Relaxed structures from a DFT study of W at the Σ3 (111)[1-10] symmetric tilt grain boundary (coherent twin) in fcc Rh

They can include metastable forms and reference structures, such as a clean host or a free molecule. Learned potentials proposed many of the starting structures, and made any amorphous part.

A bicrystal and its third vector (Rh143W), relaxed in r2SCAN:
144
Lattice="8.0623 4.6548 0 -8.0623 4.6548 0 0.0001 0.0001 26.3352" pbc="T T T"
Rh -0.677 1.16 0.001
Rh 2.012 1.161 0.001
Rh -4.707 3.489 0.001
Rh -2.02 3.491 -0.001
Rh 0.668 3.489 0.001
Rh 3.357 3.488 -0.001
Rh -3.362 5.816 0
Rh -0.677 5.816 0
Rh 2.011 5.816 0.001
Rh 4.7 5.815 0.001
Rh -2.019 8.142 0
Rh 0.667 8.143 -0.001
Rh 0.668 0.386 2.197
Rh -3.364 2.712 2.197
Rh -0.676 2.712 2.197
Rh 2.011 2.713 2.197
Rh -4.71 5.038 2.203
Rh -2.02 5.041 2.2
Rh 0.671 5.038 2.203
Rh 3.355 5.04 2.197
Rh 6.043 5.043 2.203
Rh -3.363 7.367 2.2
Rh -0.676 7.367 2.2
Rh 2.012 7.368 2.197
Rh -2.02 1.936 4.384
Rh 0.668 1.937 4.387
Rh -6.05 4.264 4.384
Rh -3.363 4.265 4.384
Rh -0.677 4.265 4.384
Rh 2.011 4.264 4.384
Rh 4.699 4.263 4.384
Rh -4.706 6.591 4.384
Rh -2.02 6.591 4.391
Rh 0.667 6.591 4.384
Rh 3.355 6.591 4.387
Rh -0.677 8.918 4.384
Rh -0.676 1.156 6.585
Rh 2.015 1.163 6.585
Rh -4.703 3.49 6.585
Rh -2.02 3.473 6.561
Rh 0.663 3.49 6.585
Rh 3.342 3.495 6.561
Rh -3.362 5.817 6.587
Rh -0.678 5.816 6.587
Rh 2.008 5.818 6.585
Rh 4.698 5.811 6.585
Rh -2.02 8.14 6.587
Rh 0.68 8.15 6.561
Rh -3.362 2.712 8.783
Rh -0.678 2.712 8.783
Rh 2.012 2.714 8.783
Rh -7.394 5.038 8.783
Rh -4.713 5.036 8.779
Rh 0.673 5.036 8.779
Rh 3.354 5.038 8.783
Rh 6.042 5.046 8.779
Rh -2.02 5.051 8.795
Rh -3.354 7.361 8.795
Rh -0.687 7.361 8.795
Rh 2.01 7.368 8.783
Rh -2.02 1.936 10.968
Rh 0.667 1.936 10.971
Rh 4.71 4.242 10.969
Rh -6.051 4.263 10.968
Rh -3.351 4.284 10.969
Rh -0.689 4.284 10.969
Rh 2.011 4.263 10.968
Rh -4.683 6.591 10.969
W -2.02 6.591 10.999
Rh 0.643 6.591 10.969
Rh 3.355 6.591 10.971
Rh -0.688 8.897 10.969
Rh -0.676 1.161 13.167
Rh 2.01 1.16 13.167
Rh -4.709 3.486 13.167
Rh -2.02 3.481 13.175
Rh 0.668 3.487 13.167
Rh 3.349 3.491 13.175
Rh 6.042 3.498 13.16
Rh -3.373 5.81 13.16
Rh -0.668 5.81 13.16
Rh 2.012 5.815 13.167
Rh 4.698 5.816 13.167
Rh 0.673 8.146 13.175
Rh -2.02 1.932 15.373
Rh 0.667 1.936 15.371
Rh 3.354 1.942 15.374
Rh -6.047 4.266 15.373
Rh -3.359 4.26 15.374
Rh -0.681 4.26 15.374
Rh 2.007 4.266 15.373
Rh 4.693 4.261 15.374
Rh -2.02 6.591 15.368
Rh 0.668 6.597 15.374
Rh 3.355 6.591 15.372
Rh -0.671 8.916 15.374
Rh -3.364 2.71 17.56
Rh -0.676 2.71 17.56
Rh 2.009 2.713 17.56
Rh -7.393 5.04 17.56
Rh -4.706 5.04 17.557
Rh -2.02 5.04 17.557
Rh 0.666 5.04 17.557
Rh 3.353 5.04 17.56
Rh 6.042 5.037 17.557
Rh -3.363 7.367 17.557
Rh -0.677 7.367 17.557
Rh 2.013 7.368 17.56
Rh -0.676 1.161 19.754
Rh 2.011 1.16 19.754
Rh -4.708 3.488 19.754
Rh -2.02 3.488 19.755
Rh 0.668 3.488 19.754
Rh 3.355 3.488 19.755
Rh 6.042 3.488 19.754
Rh -3.364 5.815 19.754
Rh -0.676 5.815 19.754
Rh 2.011 5.815 19.754
Rh 4.699 5.816 19.754
Rh 0.668 8.143 19.755
Rh 0.668 1.937 21.95
Rh -2.02 6.591 21.949
Rh 3.355 6.591 21.95
Rh -2.02 1.936 21.95
Rh 3.356 1.937 21.95
Rh -6.051 4.264 21.95
Rh -3.363 4.264 21.95
Rh -0.677 4.264 21.95
Rh 2.011 4.264 21.95
Rh 4.699 4.263 21.95
Rh 0.667 6.592 21.95
Rh -0.676 8.918 21.95
Rh 0.668 0.386 24.136
Rh -3.364 2.713 24.136
Rh -0.676 2.713 24.137
Rh 2.012 2.712 24.136
Rh -4.707 5.04 24.136
Rh -2.02 5.041 24.136
Rh 0.668 5.04 24.136
Rh 3.356 5.04 24.136
Rh 6.043 5.04 24.136
Rh -3.363 7.367 24.136
Rh -0.676 7.367 24.136
Rh 2.012 7.367 24.136

A bicrystal and its third vector (Rh59W), relaxed in r2SCAN:
60
Lattice="4.0312 2.3274 0 -5.3749 4.6548 -0.0001 0.0001 -0.0005 26.3535" pbc="T T T"
Rh -0.669 1.165 0.001
Rh 2.017 1.165 -0.002
Rh -2.014 3.494 -0.001
Rh 0.675 3.492 -0.002
Rh -0.67 5.821 0.001
Rh 0.672 0.389 2.202
Rh -0.67 2.717 2.195
Rh 2.017 2.718 2.201
Rh -2.013 5.044 2.202
Rh 0.674 5.045 2.195
Rh -2.015 1.94 4.382
Rh 0.672 1.94 4.383
Rh 3.36 1.941 4.39
Rh -3.36 4.268 4.383
Rh -0.671 4.269 4.382
Rh -0.668 1.165 6.59
Rh 2.028 1.172 6.57
Rh -2.018 3.477 6.567
Rh 0.658 3.497 6.566
Rh -0.67 5.823 6.59
Rh 0.658 0.381 8.798
Rh -0.67 2.723 8.781
Rh 2.024 2.715 8.807
Rh 0.678 5.042 8.782
Rh -2.013 5.051 8.807
Rh -2.019 1.94 10.978
Rh 0.684 1.916 10.975
W 3.357 1.939 11.006
Rh -3.375 4.291 10.975
Rh -0.674 4.265 10.977
Rh -0.68 1.176 13.161
Rh 2.003 1.158 13.173
Rh -2.021 3.486 13.186
Rh 0.664 3.491 13.186
Rh -0.667 5.807 13.161
Rh -2.026 1.934 15.391
Rh 0.674 1.941 15.39
Rh 3.36 1.94 15.38
Rh -3.358 4.269 15.39
Rh -0.682 4.261 15.391
Rh 0.67 0.387 17.57
Rh -0.676 2.713 17.577
Rh 2.015 2.714 17.574
Rh -2.017 5.043 17.574
Rh 0.668 5.04 17.577
Rh -0.674 1.163 19.768
Rh 2.014 1.162 19.77
Rh -2.017 3.49 19.77
Rh 0.67 3.49 19.77
Rh -0.673 5.817 19.768
Rh -2.015 1.937 21.967
Rh 0.672 1.939 21.965
Rh 3.359 1.939 21.966
Rh -3.359 4.266 21.966
Rh -0.673 4.268 21.966
Rh 0.672 0.388 24.153
Rh -0.67 2.716 24.152
Rh 2.017 2.716 24.153
Rh -2.014 5.043 24.153
Rh 0.674 5.043 24.152

A bicrystal and its third vector (Rh35W), relaxed in r2SCAN:
36
Lattice="4.0312 2.3274 0.0001 -4.0312 2.3274 -0.0001 0.0009 0.0001 26.356" pbc="T T T"
Rh -0.675 1.162 -0.001
Rh 2.012 1.164 -0.001
Rh 0.67 3.49 -0.001
Rh -3.358 2.713 2.198
Rh -0.678 2.713 2.198
Rh 2.013 2.719 2.199
Rh -2.018 1.941 4.389
Rh 0.669 1.94 4.377
Rh 3.357 1.94 4.378
Rh -0.682 1.169 6.573
Rh -2.018 3.483 6.573
Rh 0.678 3.497 6.573
Rh -3.348 2.708 8.803
Rh -0.687 2.708 8.802
Rh 2.014 2.731 8.802
W -2.019 1.94 11.01
Rh 0.669 1.94 10.978
Rh 3.356 1.94 10.978
Rh -0.668 1.159 13.172
Rh 2.012 1.172 13.172
Rh 0.661 3.487 13.172
Rh -2.018 1.94 15.387
Rh 0.669 1.939 15.394
Rh 3.356 1.94 15.394
Rh 0.671 0.388 17.579
Rh -0.675 2.715 17.578
Rh 2.013 2.717 17.578
Rh -0.674 1.165 19.773
Rh 2.014 1.164 19.773
Rh 0.67 3.492 19.773
Rh -2.017 1.94 21.97
Rh 0.67 1.94 21.969
Rh 3.358 1.94 21.969
Rh 0.67 0.388 24.155
Rh -0.673 2.715 24.156
Rh 2.014 2.715 24.155
